hybrid DFT (HSE06) predicts that TaRh (P4/mmm) (on the lattice of TaPt) has a calculated band gap of 0.00 eV. Experiment gives unstrained TaRh (phase not stated) a band gap of 0 eV (a metal, no gap).
PBEsol+SOC predicts that Ag1 Au2 Cu1 In1 (P3m1) has a N(E) within ~0.2 eV of EF of 0.302 states/eV per atom.
DFT (r2SCAN) predicts that rock-salt HfN (Fm-3m) (+1.6% uniaxial strain along [111]) has an ab-plane electron-phonon resistivity at 300 K of 16.47 μΩ·cm, a ρc (phonon-limited, 300 K) of 16.02 μΩ·cm, a λ of 0.972 and a mean free path of electrons at 300 K of 4.229 nm. As measured, unstrained HfN (fcc, Fm-3m) has a resistivity of 33 μΩ cm.
DFT (PBEsol) gives Mo2 Nb1 Ta1 (P4/mmm) a Debye temperature ΘD from the average sound velocity of 367.4 K.
DFT (r2SCAN) predicts that SnGe5Se5Te (P3m1) (at 0.5 GPa) (remark: without LO-TO splitting) has a top zone-centre optical mode of 206 cm⁻¹.
MACE-MPA-0 (machine-learned potential) gives Mo2IrRh (P4/mmm) (+0.8% biaxial strain in the (001) plane) (remark: without LO-TO splitting) a top zone-centre optical mode of 147 cm⁻¹.
DFT (r2SCAN) gives alpha-WO3 (P4/ncc) (+2% isotropic strain within the (001) plane) a strain energy per atom of 5.421 meV atom⁻¹.
DFT (PBEsol) predicts that rock-salt LaSe has a N(E) within ~0.2 eV of EF of 0.596 states/eV per atom, an average Fermi velocity of 6.860 10⁵ m/s, a G_VRH of 34.65 GPa, a VRH Young's modulus of 90.55 GPa, a C11 of 195.8 GPa and a C12 of 19.18 GPa.
RS-DDH predicts that Cs1 K1 S1 (R-3m) has a calculated band gap of 3.98 eV.
DFT (r2SCAN) gives Ag1 Co2 Zr2 (Immm) (-0.75% isotropic strain within the (001) plane) (remark: without LO-TO splitting) a top zone-centre optical mode of 311 cm⁻¹.
HSE12 gives C1 Cr1 Hf1 (P3m1) a magnetic moment per atom of 0.67 μB/atom.
DFT (r2SCAN) gives Al1 As1 P1 Sc1 (R3m) (+0.5% isotropic strain within the (11-20) plane) an average volume per atom of 24.6 A^3/atom.
optB88-vdW predicts that Ge1 Ni2 (P-62m) has an average volume per atom of 12.3 A^3/atom.
HISS gives Mo1 Ti2 (Fmmm) a calculated band gap of 0.00 eV.
PBEsol+D3(BJ) predicts that Sr2ZnSeO6 (Fm-3m) has a heat of formation of -2.01 eV/atom.
EAM (force field) predicts that Co1 Zr3 (Cmcm) (sheared by +1.5% between the [010] and [001] axes) (remark: doubtful: it relaxed to a cell whose proportions differ from the given one's by over 8%; without LO-TO splitting) has a top zone-centre optical mode of 237 cm⁻¹.